When polar orthorhombic (Pca21) HfO2 with Y on 6.25% of the cation sites and V on 6.25% of the cation sites (stress-free, one quasi-random Hf28Y2V2O64 cell) is calculated with r2SCAN+rVV10, the Z*(Y), mean is 4.06 e, the Z*(Hf), mean is 5.23 e, the Z*(V), mean is 5.63 e and the Z*(O), mean is -2.59 e.